DFT results

Formula & System & Theory & Remark & Result \\
\hline
CCHCHCCHC adsorbed on Rh(111) with a precoverage of 4.0 CO nm⁻² & surface cell area 1.01 nm² & optB88-vdW//rev-vdW-DF2 & the same calculation in rev-vdW-DF2 missed its lab check on clean surfaces & formation energy ΔE$_{f}$ with respect to gaseous CH$_{4}$ and H$_{2}$ 6.40 eV; change in adsorbate binding energy from the clean surface (positive = weakened, negative = strengthened) 0.03 eV \\
polar orthorhombic (Pca21) HfO2 with Sn on 12.5% of the cation sites & stress-free, one quasi-random Hf28Sn4O64 cell, single domain, axis 1 the long one and 3 along the polarization as counted from fluorite & r2SCAN & not checked against measurements & piezoelectric strain coefficient d$_{33}$ -3.8 pm/V; piezoelectric strain coefficient d$_{31}$ -12.2 pm/V; piezoelectric strain coefficient d$_{32}$ -0.7 pm/V; piezoelectric strain coefficient d$_{15}$ -7.0 pm/V; piezoelectric strain coefficient d$_{24}$ 3.8 pm/V; d33,f (clamped film, along c) -5.64 pm/V \\